Computed values

AgCd2GaSe3S (Cm) by r2SCAN meta-GGA => avg. distance from S to its 4 NNs 2.489 angstrom, avg. distance from Se to its 4 NNs 2.598 angstrom
triclinic Li2Ga2SeSTe2 (P1) by HSE06 hybrid DFT => avg. distance from S to its 4 NNs 2.377 angstrom
Cd6Te5S (I222) by DFT (PBEsol) => avg. distance from S to its 4 NNs 2.587 angstrom
monoclinic MgCd4Se3S2 (C2) by HSE06 hybrid DFT => avg. distance from S to its 4 NNs 2.534 angstrom, avg. distance from Se to its 4 NNs 2.641 angstrom